Simulation summary

clean Si-Co-Si trilayer-terminated CoSi2(111), N atom (in C8H21N2Si; bonded to 2 C and Si, and to Si of the surface; one of 2 alike) of reacted SiH2(NEt2)2 (split into C8H21N2Si (on Co and Si) and H (on Co)), coverage 0.91 per nm² by r2SCAN+rVV10 (remark: other products may be lower) → d_min(N–C) 1.49 angstrom, maximum bond distance r_max(N–C) 1.50 angstrom, interatomic distance between bonded N and Si atoms 1.86 angstrom, d(N–Si_surf) 2.06 angstrom, height above the topmost non-hydrogen atom of the adsorbate-free surface 2.1 angstrom
orthorhombic Ni3Sb, with the a axis shorter than b by r²SCAN (remark: not checked against measurements) → G/A (ballistic) across (111) 0.896 ×10¹⁵ S/m², ballistic conductance per area, mean over all planes 0.871 ×10¹⁵ S/m²
wurtzite Ga0.75Sc0.25N with 16.7% Lu on the cation sublattice, stress-free, one quasi-random Ga28Sc12Lu8N48 cell, lowest unconstrained path found for polarization reversal in 48 formula units by r²SCAN (remark: not checked against measurements) → ferroelectric switching barrier 65.6 meV per formula unit
C3≡Si• dangling bond near the SiO2/4H-SiC polar-face interfaces, model 3, 0.6 Å into the 4H-SiC from interface 1, the Si face, (0001), of 4H-SiC against SiO2, total charge 0, reaction: Si• + H2 → Si-H + H by HISS (remark: one path at one site in one model; the released atom ends up bonded, not free; the reactants have a lower arrangement; the same calculation in HSE06 missed its lab check) → activation energy of the forward reaction 0.59 eV, ΔE_rxn -2.02 eV
freestanding HfO2 membrane with (101) faces and 8 cation layers, derived from the polar oIII polymorph (Pca2_1), polar axis c, with 1 × (F⁻ added on the positive face and O replaced by F on the negative face) per 36 Å² cell by one-shot HSE06 on r2SCAN+rVV10 orbitals and geometries (remark: not checked against measurements; the k-mesh can miss a band edge) → ionisation potential at the positive polar surface 7.65 eV, ionisation potential at the negatively polarised face 8.26 eV, EA (positive polar face) 2.18 eV, electron affinity E_vac − E_C on the side with negative bound polarization charge 2.78 eV, computed bandgap energy (counting any surface states) 5.5 eV
diffusion of the N self-interstitial along the (11-22) twin boundary in WC-type TaN by RPBE (remark: not checked against measurements) → segregation energy of the defect from the TaN lattice interior (negative = trapped at the boundary) -4.79 eV
amorphous In-Ga oxide (In:Ga = 1:2), Ga atom (bonded to 4 O; 3.72 Å from the defect) at an O vacancy (charge 0; the missing O was bonded to 1 In and 2 Ga; nearest metals Ga at 1.4 Å, Ga at 2.0 Å, In at 2.1 Å, Ga at 3.4 Å and Ga at 3.4 Å) by LAK on r2SCAN geometries (remark: such values missed their lab check; a learned potential made the glass; the sign means little, as η is near 1) → quadrupole interaction constant C_Q of the ⁷¹Ga nucleus 14.8 MHz
hydroxylated β-Ga2O3(010) at a terminal OH coverage of 5.8 nm⁻² and a bridging OH coverage of 5.8 nm⁻², surface Ga atom (bonded to 5 O, and to N of the adsorbate; 1.7 Å below the adsorbate-free surface's top heavy atom) beside the adsorbed product of the step O-H* + Hf(NMe2)4 → O-Hf(NMe2)3* + HNMe2, coverage 0.73 per nm² by r2SCAN ΔSCF on r2SCAN+rVV10 geometries (remark: its lab check passed, but had no case like this; its calibration, in a metal, may not carry over; the product may have lower forms) → Ga 2p3/2 binding energy (referenced to the vacuum level of the adsorbate-free surface, calibrated to one measured line) 1122.07 eV
the gas-phase dissociative electron attachment e⁻ + Ge(O)Me2 → GeMe2⁻ + O by r2SCAN-D4//ωB97X-D3(BJ) (remark: not checked against measurements) → E_th (thermochemical, 0 K) 4.24 eV
Heusler Rh2CuSn (Fm-3m, #225) by RPBE → cell parameter a 6.263 angstrom; vs observed: a = 6.146 Å (Heusler)
SiBr4/TaSi2(10-12) (Si-terminated) by rev-vdW-DF2 → max. Br-Si bond length (adsorbate) 2.22 angstrom
additional magnesium atom in the amorphous Al2O3 matrix, charge 0, mean over cells' lowest sites by r2SCAN+rVV10 on r2SCAN geometries (remark: not checked against measurements; a learned potential made the glass; charge or spin leaves the guest in some cells) → E_sol vs. bulk Mg 0.41 eV, E_sol (ref. free Mg atom) -1.40 eV
H-passivated Si(001)-(2×1) with a single Ga atom in the closest equivalent top-layer position that has no bond to the reaction site, reaction H* + H* → H2(g) (recombinative desorption) at the two atoms of one dimer (Si-H and Si-H), no H on Ga, 2.36 nm² cell by r2SCAN+rVV10 → R(H-H) in the transition-state geometry, new bond 0.96 angstrom, TS bond length of the shorter of the two Si–H bonds that are cleaved 1.69 angstrom, TS bond length of the longer of the two Si–H bonds that are cleaved 2.10 angstrom, lower bound on the imaginary frequency of the transition state 849 cm^-1
elementary step Al(CH3CH(CH2)CH3)(CH2CHCH2)* ⟶ Al(CH2CHCH2)* + CH3CH(CH2)CH3* on Al/Ni-terminated NiAl(110) by optB88-vdW//rev-vdW-DF2 (remark: the same calculation in rev-vdW-DF2 missed its lab check) → activation energy (E_a) relative to the adsorbed reactant state 0.69 eV
gas-phase reaction SiI3CH3 → CH3 + SiI3 by a collision-limit estimate on ωB97M-V//PBE0-D3(BJ) with Lindemann falloff (remark: not checked against measurements) → log₁₀ k_ub (s⁻¹), upper bound at T = 300 °C and p(N2) = 100 Pa -14.3
decomposition of chemisorbed or physisorbed AlFI to surface-bound AlF and I on Al/Rh-terminated RhAl(110) by harmonic transition-state theory on RPBE//rev-vdW-DF2 (remark: a pose with a barely broken bond is lower; DFT didn't follow the whole path) → log10 of the forward rate coefficient in s⁻¹ at 200 °C 12.0, log10 of the forward rate coefficient in s⁻¹ at 300 °C 12.0, log10 of the forward rate coefficient in s⁻¹ at 400 °C 12.1